Compound	Case	Theory	Remark	log10 of the uptake rate ratio of Pt(111) to SiO2 at 150 °C	log10 of the uptake rate ratio of Pt(111) to SiO2 at 250 °C	log10 of the uptake rate ratio of Pt(111) to SiO2 at 350 °C
bare Pt(111) versus amorphous SiO2 with 4.1 OH per nm²	initial uptake of bis(cyclopentadienyl)ruthenium with no inhibitor, precursor at 10 Pa	transition-state theory on r²SCAN+rVV10 (no better than guessing on published processes)	this method missed its lab check on sticking probabilities; first steps on ideal surfaces, not a film's selectivity; one patch of a glass that a learned potential made; the slab has a lower form; this approach missed its lab check on selectivity; uptake on Pt(111) may be too high	18.2	14.6	12.2